Calculated properties

TiCo3 (space group I4/mmm)
functional: PBEsol+DMFT
remark: doubtful: the result may have an error that comes from the set-up or the analysis
largest equal-time local magnetic moment of any d shell: 1.620 Bohr magnetons

CaFeSn<sub>3</sub>(100) (space group I4mm, #107), 7.1 Å thick layer
functional: PBEsol+DMFT
largest equal-time local magnetic moment of any d shell: 2.334 Bohr magnetons
quasi-particle mass in units of the bare band mass: 2.865

RuI<sub>3</sub> (space group P6<sub>3</sub>/mcm, #193)
functional: PBEsol+DMFT
largest equal-time local magnetic moment of any d shell: 1.457 Bohr magnetons

MnFe4Co (space group P3m1), (11-20) surface, 3.6 Å film
functional: PBEsol+DMFT
largest equal-time local magnetic moment of any d shell: 2.502 Bohr magnetons